Computed values

Formula & Space group & Case & Method & Remark & Result \\
\hline
the transition state of the gas-phase protolysis Sb(N(CH3)2)3 + CH3OH → Sb(N(CH3)2)2(CH3O) + HN(CH3)2 & - & singlet path & ωB97X-D3(BJ) & - & distance between the H and N atoms of the bond being made 1.21 angstrom; MBO of the forming H–N bond 0.55 \\
nickel monosilicide (NiSi) & Pnma & germanium–oxygen pair, where germanium replaces silicon and oxygen is displaced from the center of a vacant nickel site,, MnP-type, 96-site supercell, pair separation 2.86 Å, lattice-site separation 2.39 Å, no common host neighbors, O coordinated by 3 Si & DFT-r2SCAN & - & d_min(O-Si) 1.74 angstrom; O off-site displacement 1.15 angstrom \\
bare α-quartz SiO2(0001), closed by siloxane bridges & - & reaction SiH(NMe2)3 → SiH(NMe2)2* + NMe2* (dissociative adsorption), 1.44 nm² cell & RPBE//r2SCAN+rVV10 & r2SCAN+rVV10 missed its lab check on barriers; may be largely strain & barrier height ΔE‡ referenced to the adsorbed reactant state 4.40 eV; energy of the transition state with respect to the infinitely separated reactants 4.76 eV; largest energy rise from any state to any later state along the reaction coordinate 4.76 eV \\
clean m-ZrO2(-111) & - & O atom (bonded to C and Si, and to Zr of the surface; one of 3 alike) of intact adsorbed Si(OEt)4, 0.75 nm⁻² coverage & r2SCAN ΔSCF on r2SCAN+rVV10 geometries & its lab check passed, but had no case like this & O 1s BE (vs. E_vac of the adsorbate-free surface, one-point calibration to experiment) 537.57 eV; O 1s core-level shift with respect to the substrate line 2.42 eV; O 1s BE shift from the substrate line (initial-state part only) 1.32 eV; O 1s final-state shift vs. the substrate line 1.10 eV \\
the reaction HfBr4* + H* → HfBr3* + HBr* on Si-terminated HfSi(210) (axes b < c < a) & - & - & harmonic transition-state theory on RPBE//rev-vdW-DF2 & the saddle is only one stage's, and another may be higher; DFT didn't follow the whole path & common logarithm of the rate constant of the forward reaction in s⁻¹ per site, at 200 °C and unit coverages -6.7; common logarithm of the rate constant of the forward reaction in s⁻¹ per site, at 300 °C and unit coverages -3.1; common logarithm of the rate constant of the forward reaction in s⁻¹ per site, at 400 °C and unit coverages -0.6; log10 of the reverse rate constant in s⁻¹ at 300 °C, per site at unit coverages 6.4 \\
ZrSiO4 & I41/amd & N on O's site next to P on Si's site, charge -1, spin 1/2, about C1 symmetry, nucleus: O with 1 Si at 1.61 Å and 2 Zr at 2.19 to 2.21 Å, 2.21 Å from the atom with the most spin & PBEsol on HSE06 geometries & this charge is never the stable one & Fermi contact hyperfine coupling a_iso of ¹⁷O 5.13 MHz; anisotropic part b of the ¹⁷O hyperfine interaction (A∥ = a_iso + 2b) -0.63 MHz; integrated spin magnetization in the atom's Voronoi volume 0.024 electrons \\
subsurface interstitial H under the Al-terminated Al3Ti(110) surface & - & 1.4 H atoms/nm², most stable site 2.15 to 5 Å deep & r2SCAN+rVV10 on rescaled rev-vdW-DF2 geometries & the same calculation in rev-vdW-DF2 missed its lab check on pure metals & dissolution energy of hydrogen (reference: 0.5 H2 gas, negative means exothermic) 0.08 eV; energy referenced to hydrogen adsorbed on the surface 0.25 eV \\
ZrO2 + 3.12 at.% Mg + 6.25 at.% Ta (cation basis), orthorhombic Pbca, antipolar & - & fully relaxed Zr29Ta2MgO64 supercell, one special quasi-random structure & DFT-r2SCAN & not checked against measurements & energy relative to the polar o-phase (Pca2_1) -9.0 meV per formula unit \\
gas-phase dissociation MgCp(CF3)⁻ → MgCp + CF3⁻ & - & - & ωB97M-V//ωB97X-D3(BJ) & not checked against measurements & dissociation energy at 0 K 1.66 eV \\
amorphous In-Ga-Zn oxide (In:Ga:Zn = 1:3:6) & - & O atom (neighbours Ga at 1.90 Å (which has 4 O), Zn at 1.97 Å (4 O), Zn at 1.98 Å (4 O), Zn at 2.06 Å (3 O); 2.71 Å from the defect) at an O vacancy holding one H (charge +1; as H on metal; the missing O was bonded to 4 Zn; nearest metals Zn at 2.0 Å, Zn at 2.0 Å, Zn at 2.9 Å, Zn at 2.9 Å and Zn at 3.3 Å) & LAK on r2SCAN geometries & such values missed their lab check; a learned potential made the glass & NQCC C_Q for ¹⁷O -2.64 MHz; quadrupolar asymmetry parameter ηQ 0.71 \\
polar orthorhombic Hf0.5Zr0.5O2(111) thin film (space group Pca2_1) with platinum (111) top and bottom electrodes shorted together & - & 6 cation planes thick, ordered alloy, fcc Pt strained to fit the film, abrupt single-domain model, polarization counted from cubic fluorite, with 1/2 O added for each outermost cation at its top interface, polarized toward the top interface & TASK on r2SCAN+rVV10 geometries & not checked against measurements; an electrode reconstructed; the film became distorted at an interface & E⊥ in the film (normal to the film plane, negative if opposing P) 7.0 MV/cm \\
nitrogen substituting for oxygen in amorphous gallium zinc oxide with Ga:Zn = 5:1 & - & mean across sites & HSE06 (relaxed in HSE06) & a learned potential made the glass; not checked against measurements, and a related check on crystals missed & U_eff 0.02 eV \\
amorphous In-Ga-Zn oxide (In:Ga:Zn = 3:2:1) & - & O atom (bonded to 2 In and 1 Ga; 3.35 Å from the defect) at an O vacancy (charge +2; the missing O was bonded to 1 In, 2 Ga and 1 Zn; nearest metals In at 2.3 Å, Zn at 2.4 Å, Ga at 2.6 Å, Ga at 2.7 Å and Ga at 3.1 Å) & DFT-r2SCAN & not checked against measurements; a learned potential made the glass; without the cell's charged background, about 0.2 eV higher per unit of positive charge; with the core hole its sign may differ & O 1s binding energy shift in the initial-state approximation, relative to the O mean in the pristine film -0.18 eV; initial-state O 1s core-level binding energy shift relative to the same atom in the defect-free structure -0.14 eV \\
carbon (C) & Fd-3m & pair made of H in an interstitial position and substitutional Mg (H(i)–Mg(C)), charge q = +1, electron spin 1, symmetry ≈ C_3v & PBEsol on HSE06 geometries & such values missed their lab check; not corrected for spin contamination & axial ZFS DSS from the spin-spin interaction alone 1645 MHz; absolute value of the rhombic ZFS parameter E (spin-spin part) 0.00 MHz \\
hydroxylated m-HfO2(-111) with 2.3 terminal OH, 2.3 bridging OH and 2.3 H2O per nm² & - & F atom (bonded to Mo; one of 2 alike) of intact adsorbed MoF6, 0.76 nm⁻² coverage & HSE06 ΔSCF on r2SCAN+rVV10 geometries & its lab check passed, but had no case like this; a bond of the surface opens; less sure, as electrons probably drifted into a level that the hole pulls down & F 1s BE (vs. E_vac of the adsorbate-free surface, one-point calibration to experiment) 689.74 eV \\
boron nitride (BN) & - & B primary knock-on atom (PKA), h-BN structure, bonded to 3 N, 192-atom cell, 0 K, r2SCAN+rVV10 lattice parameters, PKA direction [-0.54 -0.46 1 0.4] in four-index notation, 43° off-bond, 0.8 Å impact parameter on the B atom 5.0 Å ahead & r2SCAN molecular dynamics & not checked against measurements & Ed (any lasting lattice damage) 31.1 eV \\
CoCl(ads) on (Co,Si)-terminated CoSi(100) with I preadsorbed at 5.1 nm⁻² & - & supercell area of 1.17 nm² & r2SCAN+rVV10//rev-vdW-DF2 & the same calculation in rev-vdW-DF2 missed its lab check on clean surfaces; the energy of spin polarization is rev-vdW-DF2's; the search may have missed a lower arrangement of the layer; the slab's lower magnetic state isn't used & formation energy with Co(s), HCl(g) and H2(g) as reference states -0.29 eV; change in E_ads with respect to the pristine surface (positive = less strongly bound) 0.38 eV \\
In-Ga-Zn oxide (amorphous, 2:1:3 metal atomic ratio) & - & O atom (bonded to 2 In and 1 Ga; 3.24 Å from the defect) at an O vacancy with one H 3.6 Å away (charge -1; as H on metal; the missing O was bonded to 1 In, 2 Ga and 1 Zn; the metals nearest to the vacant site are Ga at 1.3 Å, In at 1.7 Å, Zn at 2.7 Å, Ga at 3.1 Å and Zn at 3.3 Å) & DFT-r2SCAN & not checked against measurements; a learned potential made the glass; metals trap two of the electrons, and in HSE06 such forms are almost never as stable as charge +1; without the cell's charged background, about 0.2 eV higher per unit of positive charge; with the core hole its sign may differ & O 1s binding energy shift in the initial-state approximation, relative to the O mean in the pristine film 0.29 eV; initial-state O 1s core-level binding energy shift relative to the same atom in the defect-free structure -0.19 eV \\
reaction Ir(MeCp)(cod)* + O* → Ir(cyclo[C(CH2)CHCHCHCH])(cod)* + OH* on Ir(100) & - & cod: 1,5-cyclooctadiene & harmonic transition-state theory on r2SCAN+rVV10//rev-vdW-DF2 & the same calculation in rev-vdW-DF2 missed its lab check on barriers; an adsorbate's ring lies on the surface, and has nearly left its metal & log10 of the reverse rate constant in s⁻¹ at 300 °C, per site at unit coverages -24.8 \\
amorphous LaAlO3 & - & reaction Al-O + NH3 → Al-NH2 + H-O of one molecule with one Al-O bond, at one 1.78 Å bond picked for a low transition state and for a low product, with the attacked Al bonded to 4 O, and the leaving O to 3 Al and 1 La at angles of 91°, 92° and 175° to the bond & r2SCAN on r2SCAN+rVV10 geometries & the same calculation in r2SCAN+rVV10 missed its lab check on reaction energies; a learned potential made the glass; other bonds change too; the search is unsure in glasses with a metal & ΔrE relative to the infinitely separated molecule and glass, negative if exoergic 0.20 eV \\
ZrB2 & P6/mmm & dissolved Re, rich limits set by the pure elements or spontaneous vacancies, ignoring other compounds & RPBE on r2SCAN geometries & not checked against measurements; may not be converged with the cell's size; this route is in doubt & Zr-rich equilibrium activation enthalpy of interstitial diffusion, with its most stable site as the zero of energy 9.50 eV; B-rich equilibrium activation enthalpy of interstitial diffusion, with its most stable site as the zero of energy 12.48 eV \\
rearranged form of bare β-Ga2O3(010), then modified (O replaced by 2 F: 0.7 per nm²) & - & recoil ejection of GaF from the surface, 16.23 eV recoil along the outward surface normal applied to GaF as a unit, bridging ligands included, 3 Ga-O and 1 F-Ga surface bonds, Ga 0.53 Å beneath the topmost atom, 1.37 nm² supercell, T = 0 K, single MD trajectory & r2SCAN molecular dynamics & - & maximum restoring force on GaF 6.33 eV/Å; GaF height relative to its initial position at maximum force 0.960 angstrom; angle of departure from the surface normal as the recoiling GaF comes clear 27 deg; translational kinetic energy of GaF parallel to the surface at the moment of escape 0.84 eV; KE_rot + KE_vib of GaF as it clears the surface 0.56 eV; E_kin of the slab at the instant the ejected GaF clears the surface 1.52 eV \\
bare GaN(10-10) & - & band of the antisymmetric Ga-N stretch of N bonded to three Ga and Hf (the 2nd highest in wavenumber of 3 such; 2 modes per cell) at the reacting site after the step Hf(NMe2)4 → Hf(NMe2)3* + NMe2*, 1.0 nm² cell & DFT-PBEsol & not checked against measurements; the product may have lower forms & absolute IR intensity A per cell (E-field perpendicular to the surface) 6.0 km/mol \\
amorphous TiSi2O6 & - & reaction Si-O + H2O → Si-OH + H-O of one molecule with one Si-O bond, at one 1.61 Å bond picked as typical, with the attacked Si bonded to 4 O, and the leaving O to 1 Si and 1 Ti at an angle of 139° to the bond & transition-state theory on r2SCAN+rVV10 & not checked against measurements; a learned potential made the glass; other bonds change too; may be several orders of magnitude too high; the search is unsure in glasses with a metal; the attacked bond doesn't fully break; a higher saddle may lie on the way; counted from a lower form of the glass; no tunnelling or back reaction & log₁₀ of the pseudo-first-order rate constant per bond in s⁻¹, in equilibrium with gas at 1 bar and 25 °C -12.4 \\
bare anatase TiO2(101) & - & ordered monolayer of the phosphonic acid C11H23O3P (R-PO(OH)2 → RPO3H* + H*, R = undec-10-enyl, H* on a surface anion), 3.45 molecules per nm², 2 per cell & optB88-vdW on rev-vdW-DF2 geometries & this kind of calculation missed its lab check; such changes were mostly too negative & work function change upon coating (vacuum level shift, no band bending) -0.92 eV \\
Si(111), with one H on each top Si atom & - & one impact of a neutral 25 eV Ar atom, incident along the normal, on a line that passes 1.72 Å from H 1.5 Å above the top and 1.72 Å from Si at the top, slab at 0 K, depths below the host's highest atom, negative above it & r2SCAN molecular dynamics & one trajectory, not a mean & kinetic energy (KE) of the bombarding particle after 1.2 fs 25.01 eV; kinetic energy (KE) of the bombarding particle after 7.1 fs 24.91 eV; kinetic energy (KE) of the bombarding particle after 13 fs 24.46 eV; kinetic energy (KE) of the bombarding particle after 19 fs 23.42 eV; kinetic energy (KE) of the bombarding particle after 25.1 fs 21.40 eV; kinetic energy (KE) of the bombarding particle after 31.4 fs 17.40 eV \\
surface reaction HCHO_ads → CH2_ads + O_ads on Ru(0001) with 2.0 × 10¹⁴ cm⁻² of preadsorbed CH2CHCHCH2 & - & supercell area of 1.02 nm² & rev-vdW-DF2 & this method missed its lab check on clean surfaces' barriers & reaction barrier measured from the adsorbed reactant 0.96 eV; reverse activation barrier from the separately adsorbed products 1.86 eV; ΔETS relative to the clean surface (gas-phase reference for both) 0.02 eV \\
Ag atom occupying an Ru site in amorphous Ru50Zr50 & - & mean value over the sites sampled & RPBE on r2SCAN geometries & not checked against measurements; a learned potential made the glass; sites were chosen for an easy hop of the host's atom & solute–vacancy binding energy for an adjacent Ru vacancy (positive = attraction) 0.03 eV; barrier to jump into a neighbouring Ru vacancy 0.64 eV \\
centrosymmetric orthorhombic (Pbcn) HfO2 with Al dopants on 12.5% and W dopants on 6.25% of the metal sites & - & fully relaxed Hf26Al4W2O64 supercell, one special quasi-random structure & HSE06 on r2SCAN+rVV10 geometries & not checked against measurements & shift of the highest occupied level from its position in the polar Pca2_1 phase, using anion alignment -0.07 eV; CBO with respect to the polar Pca21 phase, aligned at the anions 0.15 eV \\
V_O defect in amorphous In-Ga-Zn oxide, In/Ga/Zn = 1/1/2 & - & 162-atom model no. 7 & HSE06 (relaxed in HSE06) + transition-state theory with r2SCAN prefactors & a learned potential made the glass; not checked against measurements; corrected for the glass's own relaxation & base-10 logarithm of the diffusivity prefactor D0 in cm²/s in the +2 charge state, 100–400 °C -1.3 \\
bare W(110) slab & - & C atom (bonded to H, 2 C and Co; one of 5 alike) of intact adsorbed CoCp(CO)2, 0.88 nm⁻² coverage & r2SCAN ΔSCF on r2SCAN+rVV10 geometries & its lab check passed, but had no case like this; at best metastable, as a reacted form is lower & C 1s core-level binding energy relative to EF (calibrated against one experimental peak) 284.54 eV \\
SiO2 on Si(001) (model 2) & - & Si dangling bond (backed by three Si, a model of the Pb1 centre) near the interface, 1.1 Å into the Si from interface 2, total charge 0, reaction: Si• + HF → Si-F + H & HISS & one path at one site in one model; the released atom ends up bonded, not free; an end point may not be fully relaxed; the products have a lower arrangement; not checked against measurements & energy of the final state with respect to the neutral dangling bond plus free HF -0.09 eV \\